crystal & space group & case & functional & valence band maximum below the vacuum level [eV] \\
\hline
FeTiSbO6 & P42nm & (110) surface & r2SCAN+U & 7.65 \\